DFT results

When TiNb4S8 (P6_3/mmc) is calculated with r2SCAN, the net spin moment is 0.0 μB/atom.

We ran r2SCAN on ScNi2Al2Si (P6/mmm) and found that its density ρ is 4.76 g/cm³, its ΔE vs. competing phases is 99 meV atom⁻¹, its cohesive energy E_c is 4.85 eV/atom and its DOS at E_F is 0.43 per eV per atom.

When Sc3Se3S (Amm2) is calculated with r2SCAN+rVV10, the ΔH_f is -2.0 eV/atom.

When TiVAs2 (P-3m1) is calculated with r2SCAN, the calculated bandgap is 0.0 eV.

We ran DD-r2SCANH with spin-orbit coupling on SrAgCuSiSe4 (I-4) and found that its calculated bandgap is 1.7 eV.

When the (111) surface of Ti2W8Mn5 (P42/mnm) is calculated with r2SCAN, the surface formation energy is 3.0 J/m^2.

We ran r2SCAN on Ta5B3 (I4/mcm) and found that its ΔH_f is -0.6 eV/atom.

We ran r2SCAN+rVV10 on In2GeSe (I-42d) and found that its density ρ is 5.42 g/cm³, its ΔE vs. competing phases is 15 meV atom⁻¹ and its cohesive energy E_c is 3.33 eV/atom.

We ran r2SCAN+U on MnFe2TcO6 (01-12) (R3) (remark: may be polar) and found that its surface formation energy is 1.5 J/m^2.

We ran r2SCAN on YNb2O6 (Pnma) (remark: the magnetic order is undecided) and found that its largest atomic magnetic moment is 0.23 μ_B, its J_s is 0.11 T and its energy change from FM to the most stable non-FM ordering is 1 meV per magnetic atom.

We ran HSE06 on Fe8Ti3O18 (C2/m) and found that its net spin moment is 0.0 μB/atom.

We ran r2SCAN on a (10-10)-oriented surface of akimotoite (MgSiO3) (R-3) and found that its surface formation energy is 1.4 J/m^2.

When LiZr2S3 (P6322) is calculated with r2SCAN, the volume is 17 A^3/atom.

When Ba3Sc2V2As2O5 (I4/mmm) (double counting: following, bands: pbesol, kelvin: 600) is calculated with PBEsol+DMFT at 600 K, paramagnetic, the calculated paramagnetic-phase band gap from dynamical mean-field theory is 0.0 eV, the DMFT persistent local moment is 1.74 μ_B and the DMFT instantaneous local magnetic moment is 2.46 μ_B.

When CoVWN4 (P3m1) is calculated with r2SCAN, the ΔH_f is -0.5 eV/atom.

When Ta3O (11-26) (R-3c) is calculated with r2SCAN, the surface formation energy is 2.2 J/m^2.

We ran HSE06 on KLiLa5MoTc4O18 (P1) and found that its ΔH_f is -2.5 eV/atom.

We ran r2SCAN on YAuRu2O6 (P21/c) and found that its net spin moment is 0.0 μB/atom.

When YPtAuCd (111) (F-43m) is calculated with r2SCAN+rVV10, the surface formation energy is 1.4 J/m^2.

When Hg5GaP2O (P-1) is calculated with r2SCAN+rVV10, the ΔH_f is -0.4 eV/atom.

When MoMn4Ru3 (0001) (P-6m2) is calculated with r2SCAN, the surface formation energy is 2.0 J/m^2.

We ran r2SCAN on Tb2Zn3Ge5 (Pm) (remark: 4f levels left out) and found that its calculated bandgap is 0.0 eV.

When TiFeRu2 (Fm-3m) is calculated with r2SCAN, the rigidity modulus is 101 GPa and the Young's modulus is 265 GPa.

When MgMn4Ir2Pt5 (P4/mmm) is calculated with r2SCAN, the ΔH_f is -0.5 eV/atom.

We ran r2SCAN on Mg2Ti3 (I4/mmm) and found that its ΔH_f is 0.1 eV/atom.

When kappa-Fe3AlC (Pm-3m) is calculated with PBEsol, the density ρ is 6.81 g/cm³, the ΔE vs. competing phases is -46 meV atom⁻¹ and the DOS at E_F is 1.01 per eV per atom.

We ran r2SCAN+rVV10 on As2Te3 (P2_1/c) (no spin) and found that its density ρ is 5.73 g/cm³ and its cohesive energy E_c is 2.71 eV/atom. In experiments on As2Te3 (C2/m), the cohesive energy is 2.64 eV per atom (heats of formation). In experiments on As2Te3 (P21/c), the density is 6.1 g/cm³.

When K2TlBi2F10 (P2_1/c) is calculated with derived from G0W0 from HSE06, the G₀W₀ quasiparticle gap opening relative to HSE06 is 2.33 eV.

We ran r2SCAN on Ba2HfReN5 (C2/m) and found that its ΔH_f is -1.0 eV/atom.

When TiTa2FeCoGeC3 (P4mm) (double counting: fixed, bands: r2scan, kelvin: 600) is calculated with r2SCAN+DMFT at 600 K with a fixed double counting, paramagnetic, the calculated paramagnetic-phase band gap from dynamical mean-field theory is 0.0 eV, the largest long-lived local moment along one axis in paramagnetic DMFT is 0.70 μ_B and the highest DMFT-calculated instantaneous local moment along the quantization axis is 1.84 μ_B.

When MoSn3As6 (P2_1) is calculated with r2SCAN+rVV10, the ΔE vs. competing phases is 70 meV atom⁻¹, the cohesive energy E_c is 3.55 eV/atom and the DOS at E_F is 0.09 per eV per atom.

When Mg3MnFe4Mo4O16 (P2) is calculated with r2SCAN+U (remark: the magnetic order is undecided), the largest atomic magnetic moment is 4.11 μ_B, the J_s is 0.00 T and the energy change from FM to the most stable non-FM ordering is -256 meV per magnetic atom.